Relaxed structures from a DFT study of Al on Ge's site at the perfect screw dislocation in Ge (Fd-3m)

They can include metastable forms and reference structures, such as a clean host or a free molecule. Learned potentials proposed many of the starting structures, and made any amorphous part.

The defect in the dipole's cell (AlGe575, charge -1), relaxed in r2SCAN:
576
Lattice="21.2816 -19.7002 2.0054 20.7081 19.7002 -2.014 0 0 16.0607" pbc="T T T"
Ge 30.173 10.251 -1.003
Ge 27.838 9.479 -0.774
Ge 13.868 6.905 -0.662
Ge 13.872 9.364 -0.728
Ge 25.524 6.194 -0.562
Ge 16.19 10.207 -0.586
Ge 23.175 10.287 -0.567
Ge 16.185 12.667 -0.553
Ge 25.486 13.59 -0.607
Ge 18.555 6.137 -0.49
Ge 20.869 6.983 -0.479
Ge 20.857 9.443 -0.524
Ge 23.165 12.748 -0.515
Ge 18.499 13.511 -0.474
Ge 18.588 3.68 -0.344
Ge 18.47 15.97 -0.338
Ge 20.777 16.823 -0.314
Ge 20.714 19.279 -0.057
Ge 14.191 -0.475 0.048
Ge 16.449 0.379 -0.034
Ge 40.813 0.399 -0.005
Ge 5.837 0.47 0.083
Ge 30.069 0.546 0.281
Ge 25.757 -3.663 0.408
Ge 14.116 -2.939 0.372
Ge 5.714 2.919 0.372
Ge 36.069 3.607 0.412
Ge 33.759 2.715 0.518
Ge 28.076 -2.816 0.552
Ge 8.047 3.669 0.627
Ge 11.826 -6.297 0.746
Ge 11.836 -3.877 0.667
Ge 8.046 6.149 0.73
Ge 30.461 -6.978 0.865
Ge 31.352 6.971 0.88
Ge 10.361 9.42 1.007
Ge 31.358 9.431 0.952
Ge 9.472 -6.988 1.083
Ge 10.361 6.952 1.089
Ge 32.769 -6.169 1.22
Ge 28.999 6.277 1.215
Ge 12.697 10.197 1.232
Ge 32.799 -3.695 1.315
Ge 28.991 3.857 1.295
Ge 26.677 10.289 1.286
Ge 26.674 12.758 1.347
Ge 7.063 -2.775 1.439
Ge 12.754 2.798 1.403
Ge 15.052 6.107 1.395
Ge 17.363 9.401 1.439
Ge 24.35 9.471 1.422
Ge 15.017 13.482 1.449
Ge 15.072 3.645 1.548
Ge 22.043 6.168 1.536
Ge 17.373 6.942 1.49
Ge 24.359 7.012 1.456
Ge 19.679 10.245 1.483
Ge 19.666 12.704 1.527
Ge 21.98 13.547 1.517
Ge 4.748 -3.641 1.562
Ge 35.119 -2.921 1.553
Ge 26.711 2.92 1.588
Ge 10.755 -0.568 1.673
Ge 19.763 2.856 1.7
Ge 22.069 3.707 1.676
Ge 21.946 16.005 1.662
Al 34.957 -0.482 1.884
Ge 26.633 0.456 1.913
Ge 17.542 -0.455 2.034
Ge 24.376 -0.398 1.993
Ge 2.289 0.437 1.987
Ge 12.972 0.369 1.962
Ge 19.843 0.402 1.98
Ge 37.28 0.37 1.996
Ge 6.974 -0.34 2.114
Ge 20.038 -16.844 2.277
Ge 22.342 -15.986 2.296
Ge 22.239 -3.7 2.301
Ge 17.596 -2.912 2.276
Ge 24.545 -2.845 2.344
Ge 22.321 -13.527 2.432
Ge 19.956 -7.003 2.437
Ge 22.27 -6.157 2.447
Ge 15.288 -3.757 2.382
Ge 37.276 2.813 2.361
Ge 4.543 3.74 2.386
Ge 17.653 -12.771 2.478
Ge 24.635 -12.685 2.508
Ge 17.647 -10.308 2.527
Ge 24.636 -10.224 2.542
Ge 19.965 -9.463 2.483
Ge 15.301 -6.214 2.522
Ge 15.333 -13.622 2.571
Ge 26.96 -6.919 2.617
Ge 10.625 -2.894 2.613
Ge 12.986 -9.499 2.736
Ge 26.952 -9.379 2.682
Ge 12.989 -7.048 2.741
Ge 29.328 -3.645 2.687
Ge 32.559 3.633 2.658
Ge 29.299 -6.121 2.807
Ge 9.201 3.006 2.761
Ge 32.544 6.102 2.804
Ge 30.107 0.591 2.932
Ge 9.103 0.596 3.046
Ge 30.176 10.265 3.018
Ge 33.982 -7.049 3.226
Ge 8.299 -6.131 3.163
Ge 30.205 3.002 3.212
Ge 11.55 6.114 3.168
Ge 8.315 -3.656 3.282
Ge 31.642 -2.871 3.343
Ge 11.553 3.643 3.313
Ge 27.847 7.018 3.287
Ge 13.866 9.399 3.294
Ge 27.845 9.479 3.272
Ge 13.874 6.933 3.361
Ge 16.193 10.21 3.433
Ge 23.172 10.278 3.445
Ge 25.483 13.577 3.395
Ge 18.548 6.129 3.522
Ge 25.524 6.2 3.461
Ge 20.864 6.976 3.532
Ge 20.854 9.435 3.488
Ge 16.183 12.666 3.463
Ge 23.164 12.738 3.495
Ge 18.495 13.519 3.543
Ge 36.271 -3.764 3.559
Ge 3.543 -2.838 3.631
Ge 16.265 2.817 3.616
Ge 25.543 3.742 3.589
Ge 38.577 -2.904 3.69
Ge 23.238 2.892 3.706
Ge 18.577 3.669 3.667
Ge 18.464 15.98 3.675
Ge 20.772 16.826 3.707
Ge 38.539 -0.439 3.923
Ge 27.975 -0.342 3.861
Ge 3.378 -0.393 3.984
Ge 21.005 -0.423 4.02
Ge 16.31 0.371 3.987
Ge 23.287 0.438 3.988
Ge 33.971 0.423 4.003
Ge 40.84 0.399 3.997
Ge 20.699 19.281 3.99
Ge 13.991 -0.491 4.097
Ge 5.636 0.458 4.065
Ge 23.52 -16.809 4.275
Ge 18.864 -16.017 4.32
Ge 18.766 -3.733 4.301
Ge 21.072 -2.878 4.276
Ge 31.773 -0.547 4.317
Ge 18.79 -6.191 4.438
Ge 25.749 -3.64 4.418
Ge 14.113 -2.94 4.386
Ge 5.712 2.922 4.389
Ge 36.065 3.643 4.424
Ge 18.84 -13.562 4.462
Ge 25.808 -13.503 4.518
Ge 21.153 -12.716 4.451
Ge 21.145 -10.257 4.493
Ge 23.463 -9.415 4.534
Ge 16.476 -7.032 4.517
Ge 23.456 -6.953 4.481
Ge 28.067 -2.779 4.532
Ge 14.165 -12.792 4.626
Ge 16.479 -9.492 4.551
Ge 25.776 -6.108 4.577
Ge 11.78 -3.689 4.643
Ge 33.737 2.809 4.597
Ge 28.129 -12.686 4.692
Ge 14.164 -10.337 4.692
Ge 28.131 -10.229 4.706
Ge 11.782 -6.169 4.748
Ge 7.991 3.859 4.683
Ge 8.002 6.279 4.761
Ge 30.471 -6.981 4.886
Ge 31.36 6.948 4.883
Ge 30.46 -9.443 4.961
Ge 10.366 9.43 5.022
Ge 31.356 9.415 4.961
Ge 9.466 -6.968 5.11
Ge 10.357 6.969 5.096
Ge 32.824 -6.287 5.22
Ge 29.044 6.148 5.243
Ge 32.837 -3.865 5.293
Ge 29.047 3.668 5.344
Ge 12.695 10.214 5.276
Ge 26.66 10.314 5.299
Ge 7.074 -2.817 5.419
Ge 15.051 6.09 5.408
Ge 24.344 9.471 5.439
Ge 26.657 12.77 5.366
Ge 12.765 2.759 5.45
Ge 17.372 6.933 5.508
Ge 24.349 7.011 5.473
Ge 17.365 9.394 5.454
Ge 19.682 10.242 5.496
Ge 19.672 12.704 5.537
Ge 15.016 13.491 5.462
Ge 21.989 13.549 5.529
Ge 4.755 -3.662 5.563
Ge 35.115 -2.922 5.577
Ge 26.713 2.92 5.603
Ge 15.081 3.622 5.568
Ge 22.035 6.171 5.55
Ge 9.072 0.55 5.688
Ge 19.755 2.857 5.711
Ge 22.061 3.712 5.687
Ge 21.958 16.01 5.672
Ge 35.162 -0.451 5.918
Ge 26.834 0.471 5.889
Ge 17.536 -0.458 5.999
Ge 6.856 -0.389 5.979
Ge 24.515 -0.39 6
Ge 19.819 0.401 5.968
Ge 37.434 0.372 6
Ge 12.855 0.324 6.127
Ge 2.291 0.435 6.058
Ge 20.047 -16.845 6.283
Ge 22.351 -15.995 6.308
Ge 22.25 -3.689 6.32
Ge 17.588 -2.913 6.282
Ge 22.328 -13.535 6.445
Ge 15.283 -3.762 6.4
Ge 24.562 -2.837 6.369
Ge 37.274 2.817 6.358
Ge 4.54 3.74 6.399
Ge 17.658 -12.755 6.494
Ge 24.642 -12.691 6.524
Ge 17.652 -10.296 6.545
Ge 19.97 -9.453 6.501
Ge 19.962 -6.995 6.457
Ge 15.301 -6.22 6.528
Ge 22.278 -6.149 6.464
Ge 15.34 -13.599 6.597
Ge 24.635 -10.233 6.556
Ge 26.953 -6.951 6.624
Ge 9.202 2.874 6.628
Ge 12.979 -9.499 6.719
Ge 26.96 -9.417 6.69
Ge 12.979 -7.039 6.704
Ge 29.275 -3.661 6.672
Ge 32.506 3.65 6.718
Ge 29.276 -6.132 6.816
Ge 10.627 -3.022 6.776
Ge 32.523 6.119 6.837
Ge 31.708 -0.616 6.948
Ge 30.173 10.251 7.027
Ge 10.726 -0.613 7.061
Ge 8.278 -6.127 7.188
Ge 31.627 -3.026 7.221
Ge 11.53 6.109 7.175
Ge 27.837 7.028 7.25
Ge 33.978 -7.029 7.292
Ge 8.276 -3.657 7.331
Ge 11.512 3.635 7.296
Ge 13.873 9.363 7.301
Ge 27.839 9.479 7.256
Ge 30.197 2.879 7.378
Ge 13.868 6.905 7.368
Ge 16.19 10.208 7.442
Ge 25.487 13.59 7.423
Ge 18.556 6.134 7.54
Ge 25.524 6.194 7.468
Ge 20.858 9.443 7.506
Ge 23.176 10.286 7.463
Ge 16.185 12.67 7.474
Ge 23.166 12.747 7.515
Ge 36.274 -3.75 7.585
Ge 3.565 -2.842 7.636
Ge 16.283 2.825 7.642
Ge 25.538 3.736 7.607
Ge 20.87 6.982 7.551
Ge 18.501 13.51 7.555
Ge 38.581 -2.908 7.716
Ge 23.23 2.892 7.712
Ge 18.589 3.677 7.687
Ge 18.473 15.969 7.692
Ge 20.78 16.822 7.716
Ge 33.841 0.314 7.884
Ge 38.524 -0.454 7.999
Ge 3.521 -0.393 8.008
Ge 20.982 -0.423 8.007
Ge 27.85 -0.386 8.024
Ge 16.449 0.378 7.996
Ge 23.283 0.434 7.953
Ge 40.808 0.402 8.032
Ge 20.712 19.278 7.975
Ge 14.191 -0.476 8.078
Ge 5.839 0.471 8.115
Ge 23.515 -16.806 8.302
Ge 18.87 -16.024 8.327
Ge 18.758 -3.727 8.312
Ge 21.064 -2.877 8.287
Ge 30.065 0.553 8.319
Ge 25.754 -3.663 8.437
Ge 14.116 -2.94 8.402
Ge 5.715 2.92 8.403
Ge 36.07 3.619 8.429
Ge 18.84 -13.566 8.472
Ge 25.811 -13.502 8.544
Ge 21.153 -12.722 8.461
Ge 21.144 -10.263 8.505
Ge 23.461 -9.421 8.548
Ge 16.467 -7.031 8.534
Ge 23.453 -6.961 8.496
Ge 18.782 -6.187 8.452
Ge 14.149 -12.775 8.645
Ge 16.473 -9.49 8.568
Ge 25.773 -6.125 8.59
Ge 28.072 -2.816 8.581
Ge 33.754 2.753 8.557
Ge 14.146 -10.308 8.707
Ge 11.837 -3.877 8.697
Ge 8.047 3.67 8.658
Ge 28.124 -12.665 8.76
Ge 28.128 -10.212 8.752
Ge 11.827 -6.297 8.777
Ge 8.047 6.149 8.761
Ge 30.465 -6.97 8.896
Ge 31.351 6.974 8.913
Ge 30.464 -9.438 8.978
Ge 10.361 9.42 9.037
Ge 31.357 9.434 8.985
Ge 9.472 -6.988 9.114
Ge 10.361 6.953 9.119
Ge 28.997 6.279 9.246
Ge 32.781 -6.171 9.253
Ge 28.988 3.859 9.325
Ge 12.698 10.193 9.263
Ge 26.678 10.289 9.316
Ge 32.778 -3.694 9.351
Ge 12.754 2.798 9.433
Ge 15.052 6.107 9.425
Ge 26.674 12.758 9.377
Ge 7.064 -2.775 9.468
Ge 17.373 6.94 9.518
Ge 24.358 7.012 9.487
Ge 17.364 9.398 9.466
Ge 24.35 9.471 9.453
Ge 19.679 10.244 9.512
Ge 15.015 13.483 9.472
Ge 21.982 13.546 9.547
Ge 4.749 -3.642 9.592
Ge 35.11 -2.941 9.608
Ge 26.709 2.92 9.618
Ge 15.072 3.645 9.578
Ge 22.043 6.167 9.567
Ge 19.667 12.703 9.558
Ge 10.756 -0.568 9.702
Ge 19.763 2.855 9.731
Ge 22.069 3.707 9.706
Ge 21.948 16.004 9.693
Ge 34.977 -0.493 9.906
Ge 26.633 0.455 9.941
Ge 24.375 -0.398 10.022
Ge 2.288 0.437 10.018
Ge 12.972 0.369 9.992
Ge 19.843 0.402 10.011
Ge 37.298 0.369 10.017
Ge 17.542 -0.454 10.065
Ge 6.977 -0.341 10.144
Ge 20.037 -16.842 10.304
Ge 22.343 -15.987 10.327
Ge 22.238 -3.7 10.331
Ge 17.596 -2.912 10.307
Ge 15.288 -3.756 10.412
Ge 24.543 -2.845 10.375
Ge 37.25 2.819 10.388
Ge 4.542 3.739 10.416
Ge 22.32 -13.528 10.462
Ge 17.655 -12.769 10.506
Ge 24.634 -12.687 10.539
Ge 19.965 -9.463 10.513
Ge 19.955 -7.003 10.468
Ge 22.269 -6.158 10.477
Ge 15.333 -13.612 10.6
Ge 17.647 -10.307 10.558
Ge 24.634 -10.226 10.572
Ge 26.957 -6.922 10.647
Ge 15.301 -6.213 10.553
Ge 10.626 -2.894 10.643
Ge 26.951 -9.381 10.713
Ge 29.313 -3.652 10.717
Ge 32.551 3.637 10.696
Ge 12.985 -9.498 10.767
Ge 12.988 -7.047 10.772
Ge 29.295 -6.126 10.84
Ge 9.201 3.006 10.792
Ge 32.544 6.107 10.837
Ge 30.095 0.598 10.947
Ge 30.174 10.269 11.049
Ge 9.105 0.596 11.076
Ge 8.299 -6.13 11.193
Ge 30.198 3.005 11.246
Ge 11.55 6.113 11.198
Ge 33.982 -7.054 11.261
Ge 8.315 -3.655 11.312
Ge 11.553 3.642 11.343
Ge 27.846 7.02 11.318
Ge 13.865 9.397 11.325
Ge 27.844 9.48 11.303
Ge 31.626 -2.895 11.376
Ge 13.874 6.932 11.391
Ge 25.483 13.577 11.425
Ge 25.524 6.201 11.492
Ge 20.854 9.436 11.518
Ge 16.193 10.208 11.456
Ge 23.172 10.278 11.476
Ge 16.183 12.664 11.488
Ge 23.163 12.738 11.526
Ge 36.279 -3.759 11.617
Ge 16.265 2.817 11.646
Ge 25.543 3.742 11.621
Ge 18.547 6.13 11.552
Ge 20.864 6.976 11.562
Ge 18.495 13.518 11.573
Ge 38.587 -2.913 11.724
Ge 3.544 -2.838 11.661
Ge 23.238 2.892 11.737
Ge 18.577 3.67 11.697
Ge 18.465 15.979 11.718
Ge 20.773 16.826 11.736
Ge 27.971 -0.343 11.892
Ge 38.523 -0.454 11.976
Ge 3.381 -0.393 12.012
Ge 16.31 0.371 12.017
Ge 23.288 0.438 12.019
Ge 33.968 0.363 12.038
Ge 40.829 0.397 12.022
Ge 20.698 19.28 12.017
Ge 13.991 -0.491 12.128
Ge 21.006 -0.423 12.05
Ge 5.638 0.458 12.094
Ge 23.52 -16.809 12.306
Ge 18.857 -16.033 12.349
Ge 18.766 -3.733 12.332
Ge 21.072 -2.878 12.307
Ge 31.745 -0.571 12.306
Ge 25.747 -3.641 12.449
Ge 14.113 -2.939 12.417
Ge 5.712 2.921 12.419
Ge 18.83 -13.572 12.492
Ge 25.807 -13.504 12.549
Ge 21.147 -12.724 12.481
Ge 21.14 -10.263 12.523
Ge 16.476 -7.032 12.547
Ge 23.454 -6.956 12.511
Ge 18.79 -6.191 12.469
Ge 36.065 3.636 12.465
Ge 16.479 -9.492 12.582
Ge 23.459 -9.419 12.564
Ge 25.774 -6.11 12.608
Ge 28.064 -2.78 12.568
Ge 33.745 2.792 12.611
Ge 14.166 -12.791 12.657
Ge 28.128 -12.688 12.723
Ge 14.164 -10.335 12.723
Ge 28.13 -10.23 12.737
Ge 11.78 -3.689 12.673
Ge 7.991 3.858 12.713
Ge 11.781 -6.168 12.779
Ge 8.002 6.278 12.791
Ge 30.468 -6.985 12.918
Ge 31.357 6.953 12.913
Ge 30.459 -9.446 12.992
Ge 31.355 9.419 12.99
Ge 9.465 -6.966 13.141
Ge 10.356 6.967 13.127
Ge 10.365 9.428 13.053
Ge 32.822 -6.293 13.253
Ge 32.833 -3.872 13.329
Ge 29.043 6.15 13.274
Ge 12.693 10.213 13.307
Ge 26.659 10.315 13.33
Ge 7.074 -2.817 13.449
Ge 29.049 3.671 13.381
Ge 15.051 6.09 13.439
Ge 26.657 12.771 13.397
Ge 12.765 2.759 13.48
Ge 17.371 6.936 13.536
Ge 24.349 7.012 13.504
Ge 17.363 9.398 13.483
Ge 24.343 9.472 13.469
Ge 19.682 10.243 13.526
Ge 15.021 13.475 13.487
Ge 4.755 -3.662 13.593
Ge 35.115 -2.939 13.629
Ge 26.714 2.921 13.634
Ge 15.081 3.623 13.598
Ge 22.034 6.171 13.58
Ge 19.671 12.704 13.569
Ge 21.988 13.55 13.559
Ge 9.072 0.549 13.718
Ge 19.755 2.858 13.741
Ge 22.06 3.713 13.718
Ge 21.958 16.011 13.704
Ge 26.835 0.472 13.922
Ge 17.536 -0.458 14.03
Ge 35.161 -0.474 13.964
Ge 6.856 -0.388 14.008
Ge 24.516 -0.39 14.031
Ge 19.819 0.402 13.998
Ge 2.289 0.434 14.083
Ge 37.43 0.363 14.054
Ge 12.854 0.324 14.157
Ge 20.042 -16.848 14.317
Ge 22.348 -15.998 14.337
Ge 17.588 -2.912 14.312
Ge 15.283 -3.762 14.43
Ge 22.25 -3.69 14.351
Ge 24.563 -2.837 14.401
Ge 37.271 2.81 14.399
Ge 4.539 3.738 14.429
Ge 22.325 -13.538 14.476
Ge 17.656 -12.76 14.527
Ge 19.968 -9.456 14.532
Ge 19.961 -6.996 14.487
Ge 22.277 -6.15 14.495
Ge 15.337 -13.601 14.63
Ge 24.64 -12.694 14.554
Ge 17.65 -10.299 14.575
Ge 24.632 -10.235 14.587
Ge 15.301 -6.22 14.559
Ge 26.958 -9.419 14.721
Ge 12.979 -7.038 14.735
Ge 26.951 -6.953 14.655
Ge 29.278 -3.662 14.703
Ge 9.202 2.873 14.659
Ge 12.979 -9.499 14.75
Ge 29.273 -6.133 14.849
Ge 10.627 -3.022 14.807
Ge 32.518 3.641 14.752
Ge 31.7 -0.606 14.93
Ge 32.521 6.114 14.86
Ge 10.726 -0.612 15.092
Ge 8.277 -6.125 15.219
Ge 11.53 6.109 15.205
Ge 33.976 -7.031 15.326
Ge 31.627 -3.017 15.252
Ge 11.512 3.635 15.326
Ge 27.837 7.029 15.281
Ge 8.275 -3.656 15.362
Ge 30.204 2.876 15.411
Ge 36.274 -3.779 15.632
Ge 25.538 3.736 15.639
Ge 3.564 -2.842 15.666
Ge 16.283 2.825 15.673
Ge 23.23 2.892 15.742
Ge 38.573 -2.903 15.75
Ge 33.795 0.257 15.909
Ge 3.519 -0.393 16.037
Ge 20.983 -0.422 16.038
Ge 23.284 0.434 15.984
Ge 27.85 -0.386 16.058
Ge 38.531 -0.447 16.058
Ge 23.513 -16.808 16.332
Ge 18.758 -3.727 16.343
Ge 21.064 -2.877 16.318
Ge 18.867 -16.028 16.362
Ge 18.838 -13.57 16.505
Ge 21.151 -12.724 16.492
Ge 21.144 -10.265 16.536
Ge 23.454 -6.962 16.527
Ge 18.782 -6.187 16.483
Ge 25.809 -13.504 16.573
Ge 16.473 -9.491 16.599
Ge 23.46 -9.421 16.578
Ge 16.467 -7.032 16.564
Ge 25.774 -6.125 16.62
Ge 14.148 -12.779 16.679
Ge 14.147 -10.311 16.737
Ge 28.121 -12.668 16.79
Ge 28.125 -10.216 16.782
Ge 30.46 -9.443 17.008
